Calculated properties

Cl-passivated Ge(100)-(2×1), one Cl per dimer atom, with 18.8 O per nm² adsorbed, 1.28 nm² surface cell; rev-vdW-DF2//r²SCAN+rVV10 (remark: a rebuilt layer, which a real surface needn't reach; r2SCAN+rVV10 missed its lab check on level shifts); vacuum level offset between the modified and unmodified surfaces (modified minus unmodified), referenced to the bulk-like region of the slab: -0.16 eV
structurally rearranged OH-functionalized amorphous SiO2 that has adsorbed 4.1 HF molecules per square nanometer, 1.45 nm² surface cell; RPBE//r²SCAN+rVV10 (remark: a rebuilt layer, which a real surface needn't reach; one patch of a glass that a learned potential made); vacuum level offset between the modified and unmodified surfaces (modified minus unmodified), referenced to the bulk-like region of the slab: 0.35 eV
initially bare monoclinic WO3 (001) surface after exchanging 5.5 O nm⁻² for 2 Br apiece, 1.08 nm² surface cell; r²SCAN+rVV10 (remark: a rebuilt layer, which a real surface needn't reach); vacuum level offset between the modified and unmodified surfaces (modified minus unmodified), referenced to the bulk-like region of the slab: 0.09 eV
initially clean bixbyite Y2O3(111) after adsorption of 6.2 HBr/nm², 1.94 nm² surface cell; RPBE//r²SCAN+rVV10 (remark: a rebuilt layer, which a real surface needn't reach); vacuum level offset between the modified and unmodified surfaces (modified minus unmodified), referenced to the bulk-like region of the slab: 1.19 eV